Calculated properties

According to r2SCAN-D4//PBE0-D3(BJ), the gas-phase reaction SiI(OMe)3 → Si(OMe)3 + I has a bond dissociation enthalpy at 298 K of 332.7 kJ/mol.

At the optB88-vdW//rev-vdW-DF2 level, an adlayer of atomic H on Ni/Si-terminated NiSi(111) (1.16 nm² cell) (remark: not checked against measurements) shows a mean formation energy per adsorbate (0.9 per nm², against H2(g)) of -0.61 eV, a mean formation energy per adsorbate (2.6 per nm², against H2(g)) of -0.62 eV, a mean formation energy per adsorbate (5.2 per nm², against H2(g)) of -0.43 eV, a mean formation energy per adsorbate (7.8 per nm², against H2(g)) of -0.27 eV, a mean formation energy per adsorbate (13.0 per nm², against H2(g)) of -0.18 eV and a mean formation energy per adsorbate (15.5 per nm², against H2(g)) of -0.11 eV.

At the r2SCAN-D4//rev-vdW-DF2 level, gaseous Ta2I10 in the saturated vapor over solid Ta2I10 (hypothetical P-1 molecular crystal with the packing of its Nb counterpart, primitive cell with Z = 1) (remark: the same calculation in rev-vdW-DF2 missed its lab check on differences between like compounds; melting and decomposition are ignored; the crystal's vibrations may need more k-points) shows a mole fraction (at the temperature where the vapor pressure is 1 Torr) of 1.7e-06.

According to ωB97M-V/SMD//B3LYP-D4, the oxidation by H<sub>2</sub>O<sub>2</sub>(aq) combined with F⁻ of the germanium-silicon bond in the GeH<sub>2</sub>(SiH<sub>3</sub>)-SiH<sub>3</sub> cluster used to model SiGe (stepwise oxidation mechanism, with 3 additional explicit waters, etchant as a preformed complex at 1 M) (remark: this method missed its lab check; the change with temperature is unreliable; ωB97M-V's barriers for Ge and SiGe are far above those from measured etch rates) has a Gibbs energy barrier at 80 °C (largest rise from the reactants or any minimum reached first) of 102.5 kJ/mol and a log10 of the Eyring rate per bond in s⁻¹ (80 °C, 1 mol/L of preassociated etchant) of -2.3.

At the rev-vdW-DF2 level, CCOH on Ru(10-15) shows a shortest bond from adsorbate C to surface Ru of 2.03 Å, a C-C bond length within the adsorbate of 1.43 Å, a C-O bond length within the adsorbate of 1.36 Å and a O-H bond length within the adsorbate of 0.98 Å.

According to r2SCAN-D4//ωB97X-D3(BJ), the gas-phase dissociative electron attachment e⁻ + SnMe2(SiH3) → SnMe(SiH3)⁻ + CH3 (remark: not checked against measurements) has a thermochemical threshold energy at 0 K of 0.24 eV.

According to HISS, chlorine incorporated in place of oxygen in an amorphous InGaZnO<sub>4</sub> network quenched at 270 kelvin per picosecond (at an O site with original bond lengths of 1.82 and 1.84 Å (Ga–O) and 2.31 Å (In–O), E<sub>F</sub> at the CBM, relative to ½Cl<sub>2</sub> and ½O<sub>2</sub>) (remark: a learned potential made the glass; not checked against measurements; one site in one model; may include the glass's own relaxation; includes a lasting rearrangement of the glass) has a formation energy (charge -1) of 2.74 eV.

At the rev-vdW-DF2//r2SCAN+rVV10 level, the reaction C2H5O* + H2O → EtOH + OH* at a full inhibitor layer of ethanol (bound by EtOH → C2H5O* + ½ H2; 6.7 per nm²) on clean TiN (100) facet (simulation cell cross-section 1.78 nm²) (remark: r2SCAN+rVV10 missed its lab check on layers' densities and losses; the reference surface relaxed to a lower form) shows an activation barrier (from the adsorbed state) of 0.18 eV, a transition-state energy (relative to the separated reactants) of -0.73 eV, a reaction energy (from the separated reactants to the adsorbed products) of -0.73 eV, a reaction energy (from the separated reactants to the separated products) of 0.45 eV and a desorption energy of the gaseous product of 1.18 eV.